{"compound": "reaction MoHCp(CO)3* + H* → MoCp(CO)3* + H2* on Mo(110)", "method": "rev-vdW-DF2", "remark": "this method puts whole depositions too far uphill", "surface reaction energy ΔE, each adsorbate in its own cell [eV]": -0.08}
{"compound": "H-covered pseudomorphic Si₀.₅Ge₀.₅(001)-2×1 with the in-plane lattice of Si, film strain −2.0%", "system": "reaction H* + H* → H2(g) (recombinative desorption) at the two atoms of one dimer (Si-H and Si-H), surface supercell of 2.36 nm²", "method": "rev-vdW-DF2//r2SCAN+rVV10", "remark": "r2SCAN+rVV10 missed its lab check on barriers; one random arrangement of the alloy", "barrier height [eV]": 2.48, "reverse barrier from the adsorbed products [eV]": 0.68}
{"compound": "fourth intermediate in the aqueous cleavage of the Si-N bond of Si(NH2)2F-NHSiH3 (a cluster model of silicon nitride) by HF", "system": "6 further explicit waters, etchant at 1 mol/L, associative path; at this point: adduct", "method": "ωB97M-V/SMD//B3LYP-D4", "Si-N Wiberg bond order (bond to the leaving group)": 0.62, "IAO charge on the central Si atom [e]": 1.84, "q_IAO(leaving N) [e]": -1.16, "Wiberg bond index of the newly formed Si–O bond": 0.58}
{"compound": "gas-phase dissociative electron attachment e⁻ + Hf(NMe2)2(OH)2 → Hf(NMe2)(OH)2⁻ + NMe2", "method": "ωB97M-V//ωB97X-D3(BJ)", "remark": "not checked against measurements", "reaction threshold energy from thermochemistry at 0 K [eV]": 3.64}
{"compound": "NiSi(010) (clean surface, Pnma indexing, b = shortest axis)", "system": "O atom (bonded to 2 Si of the surface; one of 2 alike) of reacted O2 (split into 2 × O (on Si)), surface coverage 0.89 nm⁻²", "method": "PBEsol ΔSCF on r2SCAN+rVV10 geometries", "remark": "not checked against measurements; the thin slab distorts; the surface is metastable, as it has a lower form; other products may be lower", "ΔBE(O 1s) vs. O bonded to 2 H in gas-phase H₂O, after adding the work function Φ of the adsorbate-free surface [eV]": -4.62}
{"compound": "hydroxylated monoclinic HfO₂(1̄11) with 2.3 terminal and 2.3 bridging OH/nm²", "system": "reaction O-H* + GaEt3 → O-GaEt2* + C2H6 (first ligand exchange), surface supercell of 1.31 nm²", "method": "HSE06-D3(BJ)//r2SCAN+rVV10", "remark": "r2SCAN+rVV10 missed its lab check on barriers; a higher saddle may lie on the way; other bonds change too", "surface reaction barrier from the adsorbed reactant, E_act [eV]": 0.81, "transition state energy with respect to the isolated reactants [eV]": -0.89, "reverse barrier from the adsorbed products [eV]": 0.94}
{"compound": "a free-standing (111) film of 5 cation layers cut from polar orthorhombic (Pca21) ZrO2", "system": "polar axis c, with 2 × (OH⁻ added on the positive face and H⁺ added on the negative face) per 46 Å² cell", "method": "r2SCAN+rVV10", "remark": "not checked against measurements", "percentage change from bulk in the separation of cation layers 1 and 2 (labelled from the positively polarised face) [%]": -0.8, "percentage change from bulk in the separation of cation layers 2 and 3 (labelled from the positively polarised face) [%]": -2.5, "percentage change from bulk in the separation of cation layers 3 and 4 (labelled from the positively polarised face) [%]": -2.4, "percentage change from bulk in the separation of cation layers 4 and 5 (labelled from the positively polarised face) [%]": -0.8}
{"compound": "diamond cubic silicon", "space_group": "Fd3̄m", "system": "nearest-neighbor Fᵢ–Au_Si pair, charge -1, spin 1/2, about Cs symmetry, nucleus: F with 1 Si at 1.63 Å, part of the defect, 2.67 Å from the atom with the most spin", "method": "HSE06", "remark": "sensitive to the k-mesh; rough, as it's sensitive to the k-mesh; in a test radical the isotropic part was over 25% off the all-electron value", "a_iso(¹⁹F) [MHz]": 64.2, "¹⁹F dipolar hyperfine coupling T (A∥ = A_iso + 2T) [MHz]": 8.71}
{"compound": "the transition state of the gas-phase reaction HfCl4 + B(OH)(OSiH3)2 → Hf(OB(OSiH3)2)Cl3 + HCl", "system": "singlet path; second reactant: a molecular model of boron's hydroxyl; surface modeled: silica", "method": "ωB97X-D3(BJ)", "remark": "another of the model's groups binds in the highest saddle, which may lie too low", "magnitude of ν_imag [1/cm]": 563, "r(Hf–O) for the extra bond linking the two reactants [angstrom]": 2.33, "Hf–O Mayer BO (additional inter-reactant bond)": 0.29, "Σq_Hirshfeld (atoms of reactant 1) [e]": -0.05}
{"compound": "second transition state in the aqueous oxidation of the Ge-S bond of GeH2(OH)-SGeH3 (a cluster model of GeS2) by H2O2", "system": "3 further explicit waters, etchant at 1 mol/L, multistep oxidation; at this point: 2 H transfers", "method": "ωB97M-V/SMD//B3LYP-D4", "Ge-S Wiberg bond order (bond to the leaving group)": 0.69, "IAO charge on the central Ge atom [e]": 0.91, "q_IAO(leaving S) [e]": 0.41}
{"compound": "solid Mo(C5H12N2S)(CO)5 (C5H12N2S has SMILES CN(C)C(=S)N(C)C)", "system": "molecular solid crystallizing in P21/c, primitive cell containing 4 formula units", "method": "rev-vdW-DF2", "remark": "this method missed its lab check on differences between like compounds; this functional's sublimation energies depend on the pseudopotentials", "sublimation energy at 0 K without ZPE [kJ mol⁻¹]": 130.6, "enthalpy of sublimation at 298 K [kJ mol⁻¹]": 125.2, "crystal dissociation energy into unrelaxed monomers [kJ mol⁻¹]": 136.1, "single-molecule energy change on optimisation in vacuo from the solid-state geometry [kJ mol⁻¹]": -5.5}
{"compound": "diamond (carbon)", "system": "nearest-neighbor v_C–Ge_C pair, charge -2, atom: Ge with 6 C at 2.00 Å, part of the defect", "method": "HSE06 ΔSCF on r2SCAN geometries", "remark": "such values missed their lab check", "ΔEB(Ge 2p) relative to Ge_C (q = 0) [eV]": -2.59}